At the r2SCAN+rVV10 level, Sr6Sn2NS in Fm-3m shows a formation energy of -1.11 eV/atom.
At the r²SCAN level, fcc neodymium shows a formation energy of 0.01 eV/atom.
According to r2SCAN+rVV10, CeCsSe2 in P6_3/mmc has a formation energy of -2.03 eV/atom.
According to r²SCAN, ZnRb2F5 in P4/mmm has a formation energy of -2.55 eV/atom.
At the r²SCAN level, CrV5 in Cmmm shows a formation energy of 0.02 eV/atom.
At the r²SCAN level, CoLuGe2 in Cmcm shows a formation energy of -0.51 eV/atom.
At the r²SCAN level, Al2AuPd9 in P4/mmm shows a formation energy of -0.43 eV/atom.
At the r2SCAN+rVV10 level, VNb2Se2S4 in P3m1 shows a formation energy of -1.09 eV/atom.
According to r²SCAN, weberite-type TaSm3O7 in Cmcm has a formation energy of -3.65 eV/atom.
At the r²SCAN level, GaPtRuNb in I-4m2 shows a formation energy of -0.58 eV/atom.
According to r2SCAN+rVV10, Sn3KBr7 in C2/m has a formation energy of -0.99 eV/atom.
According to r²SCAN, AgLaCaS3 in Pnma has a formation energy of -1.83 eV/atom.
According to r²SCAN, Na3Y3PdO8 in R-3m has a formation energy of -2.54 eV/atom.
According to r2SCAN+U, AgFe3C4O12 in R32 has a formation energy of -1.47 eV/atom.
According to r2SCAN+U, RuCuSrO6 in C2 has a formation energy of -1.34 eV/atom.
At the r2SCAN+rVV10 level, Ba4Bi2As in C2/m shows a formation energy of -1.17 eV/atom.